{"compound": "a free-standing (010) film of 6 cation layers cut from polar orthorhombic (Pca21) ZrO2", "system": "polar axis c, 2×1 cell, bare, doped with 1 Al for Zr and 1 interstitial H per 54 Å² cell, dopants in the middle layers", "method": "PBEsol on r²SCAN+rVV10 geometries", "remark": "not checked against measurements", "solution energy E_sol of Al from corundum and H₂O, with release of monoclinic ZrO₂ [eV per Al]": 0.291, "vacuum-level step change abs(ΔE_vac(doped) − ΔE_vac(undoped)) [eV]": 0.11}
{"compound": "a free-standing (001) film of 6 cation layers cut from monoclinic (P21/c) HfO2", "system": "2×1 cell, bare, doped with 2 Al for Hf and 1 O vacancy per 53 Å² cell, dopants in the second cation layer", "method": "LDA on r²SCAN+rVV10 geometries", "remark": "not checked against measurements", "dopant solution energy with corundum Al2O3 and monoclinic HfO₂ as reservoirs [eV per Al]": 0.871, "doping-induced change in the vacuum level difference (dopant-side surface minus opposite surface) [eV]": 0.54}